| formula | case | method | remark | result |
|---|---|---|---|---|
| V_O complex with 2 N replacing 2 neighboring O, near the a-HfO2/a-InGa3Zn2O8 interface | depth in a-InGa3Zn2O8 = 0.7 Å, relative to interface 1 | DFT-r2SCAN | one site in one model; the glass itself may hold the carrier; involves a charge at which two N have bonded as N2 or its anion; the defect moves or rebonds away from this site; includes a wider rearrangement of the stack; the same calculation in HSE06 missed its lab check | transition level above valence band of amorphous InGa3Zn2O8 (+5/0) 1.66 eV |
| interstitial Ga near the interface of amorphous Al2O3 on amorphous InGa3Zn2O8 | 6.8 Å into the amorphous InGa3Zn2O8 from interface 1, bonded to 4 O at charge +3, bonded to 1 In + 3 O at charge +1 | DFT-HSE06 | one site in one model; a metastable level; includes a wider rearrangement of the stack; not converged with the cell's size; this method missed its lab check | transition level above valence band of amorphous InGa3Zn2O8 (+2/+1) 1.61 eV; transition level below conduction band of amorphous InGa3Zn2O8 (+2/+1) 1.25 eV; transition level above valence band of amorphous Al2O3 (+2/+1) 1.39 eV; transition level below conduction band of amorphous Al2O3 (+2/+1) 4.04 eV |